Computed values

At the HSE06 hybrid DFT level, a F_O center in bromellite (beryllium monoxide) (in its lowest form at each charge) (remark: not checked against measurements) shows a lowest principal elastic dipole moment at charge -1 and EF = Ev (positive sign: defect expands the lattice) of 8.7 eV, an elastic dipole tensor, middle principal component, q = -1, EF at VBM, positive if the defect expands the lattice of 9.3 eV and a largest eigenvalue of the defect force-dipole tensor at charge -1, with the Fermi level at the valence band edge (positive when the defect expands the lattice) of 20.5 eV.

At the r2SCAN meta-GGA level, the Ti_Ga–C_O complex in beta-gallia (#12) (in its lowest form at each charge) (remark: the pair may not be bound; not checked against measurements) shows a lowest principal elastic dipole moment at charge +3 and EF = Ev (positive sign: defect expands the lattice) of 0.0 eV, an elastic dipole tensor, middle principal component, q = +3, EF at VBM, positive if the defect expands the lattice of 11.5 eV and a largest eigenvalue of the defect force-dipole tensor at charge +3, with the Fermi level at the valence band edge (positive when the defect expands the lattice) of 19.0 eV.

At the HSE06 hybrid DFT level, interstitial Na in anatase TiO2 (I41/amd) (in the lowest form on its migration path) (remark: not checked against measurements) shows a lowest principal elastic dipole moment at charge +1 and EF = Ev (positive sign: defect expands the lattice) of 5.6 eV, an elastic dipole tensor, middle principal component, q = +1, EF at VBM, positive if the defect expands the lattice of 7.2 eV and a largest eigenvalue of the defect force-dipole tensor at charge +1, with the Fermi level at the valence band edge (positive when the defect expands the lattice) of 17.9 eV.

According to HSE06 hybrid DFT, In on Sn's site in rutile SnO2 (P42/mnm) (in its lowest form at each charge) (remark: the supercell may bias an open shell's anisotropy; not checked against measurements) has a minimum principal component of the elastic dipole tensor for q = 0 (positive = expansive) of 4.2 eV, a middle principal value of the elastic dipole tensor Pij at q = 0 (positive = expands the crystal) of 8.2 eV and a largest principal value of the elastic dipole tensor in charge state 0 (positive for lattice expansion) of 10.1 eV.